Computed values

compound & symmetry & case & theory & remark & stretching constant k(N–O) for the nearest O among atoms neighboring N or its starting site [eV/Å²] & stretching constant k(N–In) for the nearest In among atoms neighboring N or its starting site [eV/Å²] & N–In bond-stretching force constant k (2nd closest In among the neighbours of N and of its original site) [eV/Å²] & N–In stretching force constant for the 3rd nearest In among the neighbors of N and of its initial site [eV/Å²] & stretching constant k(N–In) for the 4th nearest In among atoms neighboring N or its starting site [eV/Å²] \\
\hline
bixbyite indium oxide & Ia-3 & N on the O site, charge +3, 2 unpaired electrons, N relaxed off the site & HSE06 & rough, as an atom is too loosely held to be harmonic & 59.7 & 3.7 & 0.7 & 0.6 & 0.2 \\